{"formula": "monoclinic C4H5N9Zn", "sg": "P21/c, no. 14", "xc": "r2SCAN+rVV10", "elastic constant (C44) [GPa]": 9.5, "elastic constant (C55) [GPa]": 11.2, "elastic constant (C66) [GPa]": 5.4, "elastic constant (C15) [GPa]": -5.6, "elastic constant (C25) [GPa]": -10.0, "elastic constant (C35) [GPa]": -5.4}
{"formula": "MgAg2Zn9", "sg": "R-3m", "xc": "DFT-r2SCAN", "interband ε2 (3 eV)": 16, "interband ε2 (5 eV)": 2.9}